DFT results

* MnFeSe2 (P-4m2): r2SCAN-L (remark: doubtful: it includes the strain energy of another functional's geometry) formation energy -0.33 eV per atom
* Au1 Cl2 Cs4 H1 (P2/m): PBEsol+D3 formation energy -1.09 eV per atom
* Cu5 Rh1 (P4/mmm): SevenNet-l3i5 (machine-learned potential) formation energy 0.03 eV per atom
* Al1 Lu1 Ni4 (F-43m): HSE06 formation energy -0.40 eV per atom
* ScZrIn (P63/mmc): WC (remark: doubtful: it includes the strain energy of another functional's geometry) formation energy -0.35 eV per atom
* Cd1 Hf1 N2 (I4_1/amd): WC formation energy -1.06 eV per atom
* At1 Bi1 S1 (P2_1/m): PET-MAD-S 1.6+D3(BJ) (machine-learned potential) (remark: doubtful: it relaxed to a cell whose proportions differ from the given one's by over 8%) formation energy -0.52 eV per atom
* Mo3C2P (R32): PET-OMAD-S (machine-learned potential) formation energy -0.19 eV per atom
* KGaH4 (F-43m): vdW-DF-cx formation energy -0.23 eV per atom
* C4 Si2 Ta1 W1 (P3m1): r2SCAN formation energy 0.04 eV per atom
* Al1 Ga2 Sb3 (C222_1): PBEsol formation energy -0.12 eV per atom
* Cs2 I4 In1 Na1 (P2/m): mBEEF formation energy -1.42 eV per atom